{"compound": "a-GaZnO (Ga:Zn = 1:1)", "system": "Zn atom (bonded to 4 O; 3.90 Å from the defect) (the higher in shift of 2 such) at an O vacancy (charge 0; the missing O was bonded to 1 Ga and 3 Zn; nearest metals Zn at 1.4 Å, Zn at 1.8 Å, Zn at 2.1 Å, Ga at 2.2 Å and Ga at 3.5 Å)", "method": "r2SCAN meta-GGA", "remark": "not checked against measurements; a learned potential made the glass; with the core hole its sign may differ", "Zn 1s XPS binding energy shift (initial-state approximation) referenced to the mean of all Zn sites in the defect-free film [eV]": 0.26, "initial-state chemical shift of the Zn 1s XPS binding energy from the same atom's defect-free value [eV]": 0.07}